{"compound": "MgSc3In2 (110) surface", "space_group": "No. 123", "system": "10.0 Å thick layer", "method": "LDA", "density of states within about 0.2 eV of the Fermi level [states/eV per atom]": 1.161}
{"compound": "CaNiSi3", "space_group": "No. 107", "method": "GGA-PBEsol", "density of states within about 0.2 eV of the Fermi level [states/eV per atom]": 0.285, "shear modulus (Hill average) [GPa]": 57.33, "Young's modulus (Hill average) [GPa]": 145.8, "elastic constant C11 [GPa]": 160.9, "elastic constant C12 [GPa]": 68.80, "elastic constant C13 [GPa]": 77.86}
{"compound": "Ni5Cu6 (001) surface", "space_group": "No. 12", "system": "10.7 Å thick layer", "method": "r²SCAN", "density of states within about 0.2 eV of the Fermi level [states/eV per atom]": 1.063}
{"compound": "Ti2WB2", "system": "(100) thin film, slab thickness of about 9 Å, surface indexed in the ordered cell", "method": "SG4", "density of states within about 0.2 eV of the Fermi level [states/eV per atom]": 0.622}
{"compound": "Cu3Au-type VIr3 (311) surface", "system": "5.7 Å thick layer", "method": "HSE06", "density of states within about 0.2 eV of the Fermi level [states/eV per atom]": 0.776}
{"compound": "Ta5W4Cu (110) surface", "space_group": "No. 123", "system": "4.5 Å thick layer", "method": "r²SCAN", "density of states within about 0.2 eV of the Fermi level [states/eV per atom]": 1.084}
{"compound": "USbSe", "space_group": "No. 129", "lab value": "ordered moment = 1.5 μB (ZrSiS type, for U)", "method": "PBEsol+SOC", "density of states within about 0.2 eV of the Fermi level [states/eV per atom]": 1.491, "largest spin moment on one atom [μB]": 1.950, "largest orbital moment on one atom, in size [μB]": 2.590}
{"compound": "RhAgTe4 (100) surface", "space_group": "No. 10", "system": "15.4 Å thick layer", "method": "GGA-PBEsol", "density of states within about 0.2 eV of the Fermi level [states/eV per atom]": 0.419}
{"compound": "AgCuTeO (100) surface", "space_group": "No. 129", "system": "11.3 Å thick layer", "method": "OFR2", "density of states within about 0.2 eV of the Fermi level [states/eV per atom]": 0.445}
{"compound": "RbTeF6", "system": "(11-20) thin film, slab thickness of about 8 Å, surface indexed in the ordered cell", "method": "LDA", "remark": "doubtful: the average over energy may be far from the value at the Fermi level itself, and can even change the other way", "density of states within about 0.2 eV of the Fermi level [states/eV per atom]": 0.625}
{"compound": "BaCd2", "space_group": "No. 74", "method": "r²SCAN", "density of states within about 0.2 eV of the Fermi level [states/eV per atom]": 0.706}
{"compound": "PdAl2 (110) surface", "space_group": "No. 225", "system": "18.7 Å thick layer", "method": "r²SCAN", "density of states within about 0.2 eV of the Fermi level [states/eV per atom]": 0.364}
{"compound": "ScAgGe (11-20) surface", "space_group": "No. 187", "system": "8.6 Å thick layer", "method": "r²SCAN", "density of states within about 0.2 eV of the Fermi level [states/eV per atom]": 0.504}
{"compound": "Sc2Ir3Ga (10-10) surface", "space_group": "No. 164", "system": "7.6 Å thick layer", "method": "r2SCAN+SOC", "density of states within about 0.2 eV of the Fermi level [states/eV per atom]": 0.552}
{"compound": "Ag3Al (001) surface", "space_group": "No. 15", "system": "11.7 Å thick layer", "method": "r2SCAN+D3(BJ)", "density of states within about 0.2 eV of the Fermi level [states/eV per atom]": 0.286}
{"compound": "Sr2CaMg3", "system": "(110) thin film, ≈9-Å-thick layer with the outermost Ca substituted by Ba, indices in the ordered crystal's lattice basis", "method": "r²SCAN", "density of states within about 0.2 eV of the Fermi level [states/eV per atom]": 1.042}